PET-OMAD-S (machine-learned potential) predicts that Pt₄SO₃ (I4̄2m) has a bulk modulus of 168 GPa.
PBEsol predicts that LiAg₃TiS₄ (P4̄3m) has a bulk modulus of 39 GPa.
HSE06 predicts that CaAuAg (Imm2) has a bulk modulus of 58 GPa.
PBEsol gives Ca₄Si₂Se₇S (Pm) a bulk modulus of 38 GPa.